DFT results

Within harmonic transition-state theory on optB88-vdW//rev-vdW-DF2, the reaction Ru(MeCp)2* + O* → Ru(MeCp)* + cyclo[C(CH3)(O)CHCHCHCH]* on Ru(0001) precovered with 7.5 O per nm² (slab area 1.59 × 10⁻¹⁴ cm² per cell) (remark: the same calculation in rev-vdW-DF2 missed its lab check on clean surfaces' barriers; only an estimate, as no saddle converged; may be too fast, as any rise to the separated fragments isn't counted) is found to have a log10 of the forward rate coefficient in s⁻¹ per surface site at 200 °C, for unit coverages of the reactants of -9.5, a log10 of the forward rate coefficient in s⁻¹ per surface site at 300 °C, for unit coverages of the reactants of -5.6 and a log10 of the forward rate coefficient in s⁻¹ per surface site at 400 °C, for unit coverages of the reactants of -2.8.
Within harmonic transition-state theory on RPBE//rev-vdW-DF2, the dissociation of adsorbed AlH₃(N(CH₃)₃) into adsorbed AlH₃ and adsorbed N(CH₃)₃ on Pt(111) (remark: the path may rise further; it probably has a faster way to split; only an estimate, as no saddle converged; further bonds break past the saddle; the reactant is unbound in this method, so this means little) is found to have a log₁₀ of the forward rate constant k_f (s⁻¹) at 200 °C of 8.0, a log₁₀ of the forward rate constant k_f (s⁻¹) at 300 °C of 8.7 and a log₁₀ of the forward rate constant k_f (s⁻¹) at 400 °C of 9.3.
Within harmonic transition-state theory on optB88-vdW//rev-vdW-DF2, the reaction Ir(hfac)(CO)2* + O* → Ir(CO)2* + CF3C(O)2CHC(CF3)O* on Ir(211) precovered with 5.5 O per nm² (1.82 nm² cell, hfac: hexafluoroacetylacetonate) (remark: the same calculation in rev-vdW-DF2 missed its lab check on clean surfaces' barriers; the layer rearranges into a higher form than its reference, and a lower one may exist; the barrier may be too high, as the path starts above the reactants' lowest state; the search may have missed a lower arrangement of the layer; the barrier may be too low, as DFT didn't follow the whole path; DFT didn't follow the whole path; may be too fast, as any rise to the separated fragments isn't counted) is found to have a log10 of the forward rate coefficient in s⁻¹ per surface site at 200 °C, for unit coverages of the reactants of 1.2, a log10 of the forward rate coefficient in s⁻¹ per surface site at 300 °C, for unit coverages of the reactants of 3.4 and a log10 of the forward rate coefficient in s⁻¹ per surface site at 400 °C, for unit coverages of the reactants of 4.9.
SiH₂Cl₂* → SiHCl₂* + H* on O-precovered, Si-terminated Mo₃Si(110) (17.0 O/nm²) (slab area 1.35 × 10⁻¹⁴ cm² per cell) was studied in harmonic transition-state theory on r²SCAN+rVV10//rev-vdW-DF2 (remark: the same calculation in rev-vdW-DF2 missed its lab check on clean surfaces' barriers; the surface itself rearranges; the layer rearranges into a lower form than its reference; it may split as it lands; the layer has a lower arrangement that the search missed; the barrier may be too high, as the path starts above the reactants' lowest state; counts from the reactant's rearranged layer; the top may be too high, as its layer is in a higher form than the reactant's; the search may have missed a lower arrangement of the layer; may include a further rebuilding of the surface), where its log₁₀ of the forward rate constant k_f (s⁻¹) at 200 °C equals -56.5, its log₁₀ of the forward rate constant k_f (s⁻¹) at 300 °C equals -44.6 and its log₁₀ of the forward rate constant k_f (s⁻¹) at 400 °C equals -36.2.